Compound & Theory & Remark & Result \\
\hline
adsorbed Fe monomer at a type-B step (triangular microfacet) on Ru(0001) & transition-state theory on RPBE with PBEsol's prefactor & the same calculation in r2SCAN+rVV10 missed its lab check on barriers & per-path rate constant for adatom hopping on the terrace at 25 °C 1.9e+08 s⁻¹; per-path rate constant for adatom hopping on the terrace at 100 °C 1.3e+09 s⁻¹; per-path rate constant for adatom hopping on the terrace at 250 °C 1.2e+10 s⁻¹; per-path rate constant for adatom hopping on the terrace at 400 °C 4.1e+10 s⁻¹ \\
Zr monomer at an A step (square microfacet) on Ag(111) & transition-state theory on r²SCAN+rVV10 & this method missed its lab check on barriers; the adatom is metastable, as it's lower once it enters or rearranges the surface; functionals disagree on its spin; only a scale, as the barrier is under 3 kT & per-path rate constant for adatom hopping on the terrace at 25 °C 4.9e+11 s⁻¹; per-path rate constant for adatom hopping on the terrace at 100 °C 6.1e+11 s⁻¹; per-path rate constant for adatom hopping on the terrace at 250 °C 7.9e+11 s⁻¹; per-path rate constant for adatom hopping on the terrace at 400 °C 9.2e+11 s⁻¹ \\
Fe monomer at an A step (square microfacet) on Ni(111) & transition-state theory on r²SCAN+rVV10 with RPBE's prefactor & this method missed its lab check on barriers; only a scale, as the barrier is under 3 kT & per-path rate constant for adatom hopping on the terrace at 100 °C 2.1e+11 s⁻¹; per-path rate constant for adatom hopping on the terrace at 250 °C 4.2e+11 s⁻¹; per-path rate constant for adatom hopping on the terrace at 400 °C 6.2e+11 s⁻¹ \\
a single Bi adatom at an A step (with a square microfacet) of Pd(111) & transition-state theory on PBEsol & the same calculation in r2SCAN+rVV10 missed its lab check on barriers & per-path rate constant for adatom hopping on the terrace at 25 °C 3.5e+10 s⁻¹ \\
adsorbed Ag monomer at a type-B step (triangular microfacet) on Ir(111) & transition-state theory on PBEsol with r²SCAN+rVV10's prefactor & the same calculation in r2SCAN+rVV10 missed its lab check on barriers; only a scale, as the barrier is under 3 kT & per-path rate constant for adatom hopping on the terrace at 250 °C 9.6e+10 s⁻¹; per-path rate constant for adatom hopping on the terrace at 400 °C 1.7e+11 s⁻¹ \\
a single In adatom at a B step (with a triangular microfacet) of Au(111) & transition-state theory on r²SCAN+rVV10 & this method missed its lab check on barriers; only a scale, as the barrier is under 3 kT & per-path rate constant for adatom hopping on the terrace at 25 °C 6.6e+10 s⁻¹; per-path rate constant for adatom hopping on the terrace at 100 °C 1.2e+11 s⁻¹; per-path rate constant for adatom hopping on the terrace at 250 °C 2.2e+11 s⁻¹; per-path rate constant for adatom hopping on the terrace at 400 °C 3.2e+11 s⁻¹ \\
adsorbed Pd monomer at a type-B step (triangular microfacet) on Al(111) & transition-state theory on PBEsol with r²SCAN+rVV10's prefactor & the same calculation in r2SCAN+rVV10 missed its lab check on barriers; the adatom is metastable, as it's lower once it enters or rearranges the surface; only a scale, as the barrier is under 3 kT & per-path rate constant for adatom hopping on the terrace at 100 °C 1.6e+11 s⁻¹; per-path rate constant for adatom hopping on the terrace at 250 °C 3.2e+11 s⁻¹; per-path rate constant for adatom hopping on the terrace at 400 °C 4.7e+11 s⁻¹ \\